First-principles data

At the r²SCAN level, Zn4Al3 (C2/m) shows a CIELAB lightness L* of 94, a CIELAB a* of 0.00, a CIELAB b* of -1 and a metric chroma C*ab of 1.